First-principles data

Q: What does rev-vdW-DF2 give for an ordered monolayer of the carboxylic acid C11H5F17O2 (R-COOH → RCOO* + ½ H2, R = 1H,1H,2H,2H-perfluorodecyl) on clean (100) facet of ZrN (packing density 3.82 molecules/nm², 2 per supercell)?
A: The number of gauche dihedrals in the tail chains is 2 per cell, the average number of bonds formed with the substrate is 2 per molecule and the mean molecule–substrate oxygen–zirconium bond distance is 2.22 Å.